Computed values

r2SCAN+rVV10 with HSE06 band edges run on MoS2 monolayer/WSi2(110) interface (remark: the sheet didn't stay whole; this method failed a lab check: a barrier's change between two contacts, against spectra) finished: n-SBH = 0.543 eV, p-SBH = 1.53 eV
r2SCAN+rVV10 run on hexagonal Zr(0001)/C-type Lu2Si2O7(110) interface finished: shortest interatomic distance across the interface = 2.22 Å, interface dipole potential = 1.54 eV